First-principles data

gas-phase dissociative ionization e⁻ + InEt(hmds) → InEt + hmds⁺ (rearranged) + 2 e⁻, hmds: bis(trimethylsilyl)amido; B2GP-PLYP-D3(BJ)//ωB97X-D3(BJ) (remark: not checked against measurements); thermochemical threshold at 0 K: 7.75 eV
freestanding ZnO thin film with (11-20) orientation and 10 cation layers derived from the wurtzite structure (P63mc), H$_{2}$O adsorbed on both faces, 1 per 29 Å² on each; one-shot HSE06 on r2SCAN+rVV10 orbitals and geometries (remark: the same calculation in r2SCAN+rVV10 missed its lab check); surface energy per unit area (mean of both faces, relative to the crystal and free H2O at 0 K): 0.42 J/m²; energy of adsorption on the initially bare film, per H$_{2}$O (negative when energetically favoured): -1.115 eV
the reaction Al(C2H5)3Br* → Al(C2H5)2Br* + C2H5* on Al-terminated γ-TiAl(110); harmonic transition-state theory on rev-vdW-DF2 (remark: this method missed its lab check on barriers; only an estimate, as no saddle converged; further bonds break past the saddle); log10 k$_{f}$(200 °C) in s⁻¹: 8.1; log10 k$_{f}$(300 °C) in s⁻¹: 8.9; log10 k$_{f}$(400 °C) in s⁻¹: 9.5; log10 of the backward rate constant in site⁻¹ s⁻¹ at 300 °C and unit coverages: 5.1
SiO$_{2}$(101) surface (α-cristobalite) bearing 4.9 OH/nm² as single silanols, reaction O-Ru(EtCp)* + O3 → O-Ru(EtCpO3)* (oxidant's insertion; following O-H* + Ru(EtCp)(dmpd) → O-Ru(EtCp)* + Hdmpd; the grafted Ru is bonded to one O and one OH of the surface; dmpd = 2,4-dimethylpentadienyl), in-plane supercell area 1.63 nm²; rev-vdW-DF2//r2SCAN+rVV10 (remark: not checked against measurements; a spin crossing wasn't calculated; its electronic state is in doubt; one determinant describes ozone poorly); ΔE‡ measured from the infinitely separated reactants: -0.21 eV; reverse activation barrier E$_{a}$(rev): 0.62 eV
dissociation of adsorbed CF$_{3}$CHO into adsorbed CF$_{3}$CO and H on Ir(111); r2SCAN+rVV10//rev-vdW-DF2 (remark: the same calculation in rev-vdW-DF2 missed its lab check; the saddle is mainly another motion than the bond's breaking); barrier height from the adsorbed reactant to the transition state: 0.22 eV; apparent activation energy relative to the gas-phase reactant: -1.28 eV
reaction [Ge(OH)$_{4}$] + C$_{2}$H$_{4}$O$_{2}$ ⇌ [Ge(C$_{2}$H$_{3}$O$_{2}$)(OH)$_{3}$(H$_{2}$O)] in aqueous solution, ligand, in any protonation state: acetate; PBE0-D3(BJ)/SMD//B3LYP-D4 with no outer waters (remark: not checked against measurements, and ωB97M-V/SMD's mean absolute error on binding constants is 8.1 log units); base-10 logarithm of the equilibrium constant at 25 °C: -5.9
4H-SiC(000-1), with one H on each top C atom, etch step (*Si)3CH + H2O(g) → (*Si)3C(OH) + H2(g) (H2O replacing H), 0.98 nm² cell; transition-state theory on r2SCAN+rVV10 (remark: this method missed its lab check on barriers; a lower path may exist; on the hexagonally stacked one of this polytype's two terraces); log10 of the reaction rate per free site in s⁻¹ from the gas phase at 1 Torr and 25 °C: -67.2; log10 of the reaction rate per free site in s⁻¹ from the gas phase at 1 Torr and 250 °C: -37.1; log10 of the reaction rate per free site in s⁻¹ from the gas phase at 1 Torr and 600 °C: -20.9; log10 of the elementary-step rate constant in s⁻¹ from the adsorbed state at T = 25 °C: -61.4; log10 of the elementary-step rate constant in s⁻¹ from the adsorbed state at T = 250 °C: -30.6
C adatom layer on the Si-terminated (111) face of C54-type TiSi$_{2}$, slab cell with a surface area of 1.36 nm²; optB88-vdW//rev-vdW-DF2 (remark: not checked against measurements; lies above a mixture of thinner and denser layers in rev-vdW-DF2); adlayer formation energy per adsorbate at 2.2/nm², with gaseous CH$_{4}$ and H$_{2}$ as reference states: 1.53 eV